Calculations on the etch step (*O)2SiF2 + HF(g) + NH3(g) → (*O)SiF3 + *OH + NH3(g) (HF breaking the Si-O back bond, with NH3 as the proton's relay; once the site has reacted with 1 HF) on amorphous SiO2 with 4.1 OH per nm² (at a site where one Si atom starts bonded to F at 1.57, F at 1.57, O at 1.61, O at 1.61 Å, 1.45 nm² cell) with rev-vdW-DF2//r²SCAN+rVV10 (remark: r2SCAN+rVV10 missed its lab check on barriers; a better way to the gas may need less; one patch of a glass that a learned potential made; one site of one small amorphous model; the surface is metastable, as it has a lower form) yield a max_(i<j) (E$_j$ − E$_i$) along the reaction path, including desorption of 1.29 eV.

Calculations on a surface Hf atom (bonded to 4 O and 2 F, and to N of the adsorbate; 1.1 Å below the adsorbate-free surface's top heavy atom) beside intact adsorbed NF3 on fluorinated m-HfO$_2$(001) with 7.6 bridging F/nm² (surface coverage 0.95 nm⁻²) with r²SCAN+rVV10 (remark: one of several forms of this termination; the surface is metastable, as it has a lower form; at best metastable, as a reacted form is lower) yield a Hf-O bond length (min) of 1.93 angstrom, a d$_{max}$(Hf–O) of 2.19 angstrom, a Hf-F bond length (min) of 2.09 angstrom, a d$_{max}$(Hf–F) of 2.14 angstrom and a distance from surface Hf to the bonded N atom of the adsorbate of 2.63 angstrom.